fluorinated monoclinic HfO2(-111), with 18.3 F per nm², surface Hf atom (bonded to 3 O and 4 F, and to O of the adsorbate; 2.1 Å below the adsorbate-free surface's top heavy atom) beside intact adsorbed iPrOH, coverage 0.76 per nm²
functional: r²SCAN+rVV10
remark: the surface is metastable, as it has a lower form; a bond of the surface opens
min. Hf-O bond distance: 1.96 Å
longest Hf-O bond distance: 2.30 Å
min. Hf-F bond distance: 2.04 Å
longest Hf-F bond distance: 2.41 Å
distance from surface Hf to the bonded O atom of the adsorbate: 2.21 Å